First-principles data

Compound; Symmetry; System; Method; DOS near E_F (about ±0.4 eV) [states/eV per atom]
Mo5V3N8; P-3m1; oxygen at the nitrogen position (next to 3 Mo and 3 V), 1 of 16 replaced; HSE; 0.315
SnNi2Sc5; Fmmm; neutral nickel-on-tin antisite, supercell of 32 atoms; SCAN+rVV10; 1.114
LuAuIn; P31m; -; r2SCAN+SOC; 0.286
Ba2In7Al; P-4m2; neutral H interstitial, 40-atom cell; r2SCAN+D3(BJ); 0.249